With r2SCAN+rVV10, we obtain for an As atom (bonded to 3 C, and to Cu of the surface) of intact adsorbed AsMe3 on bare Cu(111) surface (adsorbate coverage of 1.14 per nm²) a bond distance R(As–C) of 1.95 Å, an As–Cu bond length to the surface of 2.33 Å and a Δz above the uppermost heavy atom of the adsorbate-free surface of 2.4 Å.